Simulation summary

| Formula | Space group | Case | Functional | Remark | Change in total supercell magnetisation on introducing a vacancy [μ_B] |
|---|---|---|---|---|---|
| NaCuHf2Se5 | Cmcm | neutral Hf vacancy | r2SCAN+rVV10 | unsure | 0.00 |
| ScHf2N3 | P63/mmc | neutral N vacancy | DFT-r2SCAN | - | 0.00 |
| CsSbS2 | P21/c | neutral S vacancy | DFT-r2SCAN | - | 0.00 |
| Ti₂InN | P6₃/mmc | V_In⁰ defect | DFT-r2SCAN | - | 0.00 |
| AgCuHgSiS₄ | I4̄ | V_Hg⁰ defect | DFT-r2SCAN | - | 0.00 |
| GaAl3N4 | Pm | neutral Al vacancy | DFT-r2SCAN | - | 3 |
| thortveitite-type indium digermanate | - | V_O⁰ defect | DFT-HSE06 | - | 0.00 |
| Ag2HgSnTe4 | I-4 | neutral Ag vacancy | r2SCAN+rVV10 | - | 0.00 |
| La₃Re₂O₁₀ | C2/m | V_O⁰ defect | DFT-r2SCAN | - | 0.00 |
| ScTi₂TaRu₄ | P4/mmm | V_Ta⁰ defect | DFT-r2SCAN | - | 0.00 |
| Sr₃LaNb₃O₁₂ | R3 | V_O⁰ defect | DFT-r2SCAN | - | 0.00 |
| Pr₃AsBr₃ | I4₁32 | V_Br⁰ defect | r2SCAN+rVV10 | 4f moments left out | 0.00 |
| TlV₄O₁₀ | C2/m | Vac_O⁰ defect | r2SCAN+U | - | 2 |
| BiScS₃ | R3c | V_Bi⁰ defect | DFT-r2SCAN | - | 1 |
| Pt2HfSi | Cmcm | neutral Hf vacancy | DFT-PBEsol | - | 0.00 |
| La₄NiMnTi₂O₁₂ | P1̄ | V_Ti⁰ defect | r2SCAN+U | - | 0.00 |